First-principles data

| Formula | Space group | Functional | Heat of formation [eV atom⁻¹] |
|---|---|---|---|
| YInS3 | R-3 | r2SCAN+rVV10 | -1.55 |
| CsSi4(SeH)3Se7 | R3 | r2SCAN+rVV10 | -0.49 |
| Li4Ni3Zn3 | R3m | DFT-r2SCAN | -0.12 |
| Hg2SeS | R3m | HSE06+D3 | -0.25 |